Simulation summary

With HSE06-D3(BJ)//r2SCAN+rVV10, we obtain for the reaction O-H* + Hf(NEtMe)4 → O-Hf(NEtMe)3* + HNEtMe (Hf(NEtMe)4 = tetrakis(ethylmethylamido)hafnium) on amorphous InGaZnO4 with 6.9 OH per nm² (2.33 nm² cell) (remark: r2SCAN+rVV10 missed its lab check on barriers; includes a rearrangement of the surface; one patch of a glass that a learned potential made; other bonds change too; the adsorbed molecule has a nearly broken bond; the slab has a lower form) an E_a from the adsorbed state of 0.11 eV.
Calculations on the reaction CoCp(CO)2 → Co(C5H5)(CO)* + CO* (CoCp(CO)2 = dicarbonyl(cyclopentadienyl)cobalt) on bare (0001) face of cobalt (0.84 nm² cell) with RPBE//r2SCAN+rVV10 (remark: r2SCAN+rVV10 missed its lab check on barriers) yield an E_a from the adsorbed state of 0.08 eV and a ΔE_TS (vs. separated reactants) of -0.48 eV.
Calculations on the reaction Mo(C6H6)2 → Mo(C6H6)* + C6H6 at a full inhibitor layer of acetylacetone (enol) (bound by Hacac + NH2* → C5H7O2* + NH3; 3.4 per nm²), less one molecule per cell, on a-Si₃N₄ slab terminated by NH₂ (4.3 nm⁻²) and NH (4.3 nm⁻²) (1.16 nm² cell) with HSE06-D3(BJ)//r2SCAN+rVV10 (remark: not checked against measurements; an unconfirmed saddle; its edge-sharing tetrahedra may be unusually reactive; one patch of a glass that a learned potential made; the slab has a lower form) yield an E_a from the adsorbed state of 2.85 eV.
Calculations on the reaction Ge-H* + SiCl4 → Ge-SiCl3* + HCl on H-terminated Ge(100)-(2×1), one H per surface dimer atom (1.28 nm² cell) with ωB97M-V//r2SCAN+rVV10 (remark: r2SCAN+rVV10 missed its lab check on barriers) yield an E_a from the adsorbed state of 2.06 eV and a ΔE_TS (vs. separated reactants) of 1.62 eV.
With optB88-vdW//r2SCAN+rVV10, we obtain for the reaction Si-H* + Hf(NEtMe)4 → Si-Hf(NEtMe)3* + HNEtMe (Hf(NEtMe)4 = tetrakis(ethylmethylamido)hafnium) on α-cristobalite SiO₂(101) surface with 4.9 Si-H groups per nm² (1.63 nm² cell) (remark: r2SCAN+rVV10 missed its lab check on barriers) an E_a from the adsorbed state of 1.26 eV and a ΔE_TS (vs. separated reactants) of 0.30 eV.
With optB88-vdW//r2SCAN+rVV10, we obtain for the reaction RuCpEt(CO)2 → RuC7H5O2* + C2H5* (RuCpEt(CO)2 = dicarbonyl(cyclopentadienyl)(ethyl)ruthenium) on native-oxide model for ruthenium consisting of a disordered RuO₂ layer on Ru(0001) with 3.8 OH per square nanometre (1.57 nm² cell) (remark: r2SCAN+rVV10 missed its lab check on barriers; its electronic state is in doubt; one patch of a glass that a learned potential made) an E_a from the adsorbed state of 1.24 eV and a ΔE_TS (vs. separated reactants) of 0.15 eV.
With ωB97M-V//r2SCAN+rVV10, we obtain for the reaction O-H* + Ru(EtCp)2 → O-Ru(EtCp)* + EtCpH (Ru(EtCp)2 = bis(ethylcyclopentadienyl)ruthenium) on OH-terminated monoclinic HfO₂(-111) (2.3 terminal and 2.3 bridging OH nm⁻²) (1.31 nm² cell) (remark: r2SCAN+rVV10 missed its lab check on barriers) an E_a from the adsorbed state of 2.48 eV and a ΔE_TS (vs. separated reactants) of 1.28 eV.
Calculations on the reaction HfCp(NMe2)3 → Hf(NMe2)3* + C5H5* (HfCp(NMe2)3 = (cyclopentadienyl)tris(dimethylamido)hafnium) on Mo(110) with a (2×1) overlayer of 0.5 ML O in threefold hollow sites (1.12 nm² cell) with RPBE//r2SCAN+rVV10 (remark: r2SCAN+rVV10 missed its lab check on barriers; a higher saddle may lie on the way; crowded by its periodic images; the saddle may be that of another motion) yield an E_a from the adsorbed state of 0.76 eV and a ΔE_TS (vs. separated reactants) of 2.71 eV.
Calculations on the reaction BuSH → SH* + C4H9* (BuSH = butanethiol) on bare NiAl(110) (0.92 nm² cell) with RPBE//r2SCAN+rVV10 (remark: r2SCAN+rVV10 missed its lab check on barriers) yield an E_a from the adsorbed state of 1.03 eV and a ΔE_TS (vs. separated reactants) of 1.17 eV.
With rev-vdW-DF2//r2SCAN+rVV10, we obtain for the reaction [C8H17O3P]H* + Ru(EtCp)2 → [C8H17O3P]Ru(EtCp)* + EtCpH (Ru(EtCp)2 = bis(ethylcyclopentadienyl)ruthenium) at a full inhibitor layer of octylphosphonic acid (bound by OctPO3H2 → PC8H18O3* + ½ H2; 5.0 per nm²), less one molecule per cell, on clean TiN(100) (1.78 nm² cell) (remark: not checked against measurements; a lower path may exist; from a constrained structure, not a true saddle; its electronic state is in doubt) an E_a from the adsorbed state of 7.96 eV.
With optB88-vdW//r2SCAN+rVV10, we obtain for the reaction C3H9Si* + H2O → C3H10OSi + H* at a full inhibitor layer of (dimethylamino)trimethylsilane (bound by SiMe3(NMe2) + H* → SiC3H9* + C2H7N; 2.8 per nm²) on wurtzite-type CoO(0001) surface with a bridging OH coverage of 5.7 nm⁻² (model of the native oxide of Co) (1.40 nm² cell) (remark: r2SCAN+rVV10 missed its lab check on layers' densities and losses; a higher saddle may lie on the way; a lower path may exist; includes a rearrangement of the surface; the saddle covers only part of the step; this method nearly closes the oxide's gap) an E_a from the adsorbed state of 1.27 eV.
With HSE06-D3(BJ)//r2SCAN+rVV10, we obtain for the reaction Ru(acac)3 → RuC15H21O6* (in which its C bonds to the surface's O; Ru(acac)3 = tris(acetylacetonato)ruthenium) on hydroxylated (-111) surface of monoclinic ZrO₂, with 4.5 bridging OH groups per nm² (1.33 nm² cell) (remark: r2SCAN+rVV10 missed its lab check on barriers; a lower, reacted state exists; crowded by its periodic images) an E_a from the adsorbed state of 0.59 eV.